First-principles data

InGa3O6 (indium gallium oxide) in R3, no. 146, +2% (0001) biaxial strain by WC -> calculated band gap 1.8 eV [measured: (In0.25Ga0.75)2O3 (alloy): band gap 4.55 eV (film)]
Zn4GeSiO8 in I-4, +1.5% uniaxial strain along [001] by HSE06@PBE -> calculated band gap 4.3 eV
Sc3C2I in P-3m1, no. 164 by HSE06 -> calculated band gap 1.0 eV
BiSbSeTe2 in Imm2, no. 44, +1.5% uniaxial deformation along [100] by PBE+D3(BJ) -> calculated band gap 0.0 eV
GaN (gallium nitride), two-dimensional structure by HSE06@PBE -> calculated band gap 3.6 eV
In2PI in R3m, no. 160 by PBE0@PBE -> calculated band gap 2.0 eV
ZrTiCo2Si4 (zirconium titanium cobalt silicide) in Pm, no. 6, +1% (100) biaxial strain by PBEsol -> calculated band gap 0.0 eV
CsLaCl4 (cesium lanthanum chloride) in R-3m, no. 166, at 6 GPa by HSE06 -> calculated band gap 6.0 eV
WGeSi in Cm, no. 8, uniaxial [010] strain of +3%, laterally clamped by PBEsol -> calculated band gap 0.0 eV
Mg2GeZnO4 in Amm2, on the lattice of Mg2CdZnO4 by PBEsol -> calculated band gap 1.2 eV
wurtzite AlAs by HSE06 -> calculated band gap 2.4 eV [measured: AlAs (F-43m): band gap 2.17 eV (298 K)]
IrZn in P63/mmc, on the lattice of IrSn by r2SCAN -> calculated band gap 0.0 eV